Compound  System  Method  Remark  Lowest Zn 2p binding energy shift among 11 Zn sites with respect to the Zn average in the defect-free film [eV]  Zn 2p core-level binding energy shift relative to the Zn average in the defect-free film (maximum over 11 sites where the atom is Zn) [eV]  Average Zn 2p binding energy shift of the 4 Zn atoms coordinated by 3 O, with respect to the Zn average in the defect-free film [eV]  Average Zn 2p binding energy shift of the 7 Zn atoms coordinated by 4 O, with respect to the Zn average in the defect-free film [eV]
a-InGaZnO<sub>4</sub> obtained at a quenching rate of 3 K ps⁻¹  metal atom (of those within 4 Å) whose 1s level changes most at an O vacancy (charge +2)  LAK ΔSCF on r2SCAN geometries  not checked against measurements; a learned potential made the glass; without the cell's charged background, about 0.2 eV higher per unit of positive charge; some sites include a lasting rearrangement of the glass  0.26  1.20  1.01  0.59